At the HSE level, Hg2Zn5Se2Te5 [R3m] (remark: doubtful: it includes the strain energy of another functional's geometry) shows a formation energy of -0.5 eV per atom.

According to HSEsol, Nb7W [I4/mmm] has a calculated band gap of 0.0 eV.

According to GGA-PBEsol, Na2ZnSiS4 [Pc] has a volume of 22 Å³ per atom.

According to GGA-PBEsol, Cs2YScO4 [P-3m1] has a hole mass (harmonic mean over directions) of 1.119 m_e, a shear modulus (Hill average) of 47.63 GPa, a Young's modulus (Hill average) of 122.2 GPa, an elastic constant C11 of 197.1 GPa and an elastic constant C12 of 66.60 GPa.